Simulation summary

crystal; case; functional; remark; effective coordination number in cation layer 1 (counted from the surface, mean of both faces); effective coordination number in cation layer 2 (counted from the surface, mean of both faces); effective coordination number in cation layer 3 (counted from the surface, mean of both faces)
slab model of the orthorhombic Pca21 ZrO₂ (100) surface (free-standing, 6 cation layers); polar axis c, with 1 NH3 taken up on each face per 26 Å² cell; r2SCAN+rVV10; not checked against measurements; 6.1; 6.6; 6.7